Simulation summary

| Formula | Symmetry | Case | Functional | Remark | Result |
|---|---|---|---|---|---|
| diamond-cubic Ge | Fd-3m | Ga on Ge's site next to P on Ge's site, in its lowest form at each charge | HSE06 hybrid DFT | - | isotropic elastic dipole in charge state 0 (positive for lattice expansion) -1.9 eV |
| bcc Fe | Im-3m | Ga on Fe's site | RPBE | this method missed its lab check | diagonal component of the isotropic elastic dipole tensor, P11 = P22 = P33 (positive for lattice expansion) 5.5 eV |
| cubic TaC | - | W substitutional on Ta | GGA-PBEsol | not checked against measurements | diagonal component of the isotropic elastic dipole tensor, P11 = P22 = P33 (positive for lattice expansion) -3.2 eV |
| GaP | - | Be substitutional on Ga, in its lowest form at each charge | r2SCAN meta-GGA | not checked against measurements | diagonal component of the isotropic elastic dipole tensor, P11 = P22 = P33 (charge state -1, EF at VBM, positive for lattice expansion) -6.2 eV |
| zinc-blende GaAs | F-43m | Be on Ga's site, in its lowest form at each charge | r2SCAN meta-GGA | - | diagonal component of the isotropic elastic dipole tensor, P11 = P22 = P33 (charge state -1, EF at VBM, positive for lattice expansion) -5.8 eV |
| InP | - | Ca at an interstitial site, in the lowest form on its migration path | GGA-PBEsol | a rival form or path lies close; the same calculation in r2SCAN missed its lab check | diagonal component of the isotropic elastic dipole tensor, P11 = P22 = P33 (charge state +2, EF at VBM, positive for lattice expansion) 12.1 eV |
| MgO | - | Mn at an interstitial site, in the lowest form on its migration path | GGA-PBEsol | a rival form or path lies close; the supercell may bias an open shell's anisotropy; not checked against measurements | diagonal component of the isotropic elastic dipole tensor, P11 = P22 = P33 (charge state +2, EF at VBM, positive for lattice expansion) 27.4 eV |
| ZnSe | - | Pb substitutional on Zn, in its lowest form at each charge | r2SCAN meta-GGA | not checked against measurements | diagonal component of the isotropic elastic dipole tensor, P11 = P22 = P33 (charge state +2, EF at VBM, positive for lattice expansion) 10.5 eV |
| AlAs | - | Te substitutional on As, in its lowest form at each charge | HSE06 hybrid DFT | not checked against measurements | diagonal component of the isotropic elastic dipole tensor, P11 = P22 = P33 (charge state +1, EF at VBM, positive for lattice expansion) 5.3 eV |
| cubic BAs | - | Cu substitutional on B, in its lowest form at each charge | DD-r2SCAN | not checked against measurements | diagonal component of the isotropic elastic dipole tensor, P11 = P22 = P33 (charge state -2, EF at VBM, positive for lattice expansion) 10.2 eV |
| 3C-SiC | F-43m | interstitial Mn, in the lowest form on its migration path | HSE06 hybrid DFT | not checked against measurements | diagonal component of the isotropic elastic dipole tensor, P11 = P22 = P33 (charge state +1, EF at VBM, positive for lattice expansion) 10.9 eV |